## aqueous [Fe(C3H2O4)(OH)(H2O)3]⁻, octahedral, quintet, ligand bound by 2 carboxyl O; ligand, in any protonation state: malonate
B3LYP-D4/C-PCM with 12 explicit outer waters results
mean bond length from Fe to the ligand's carboxyl O: 2.118 Å
mean bond length from Fe to hydroxide: 2.041 Å
mean bond length from Fe to water: 2.258 Å
number of hydrogen bonds donated to the outer waters: 6
number of hydrogen bonds accepted from the outer waters: 8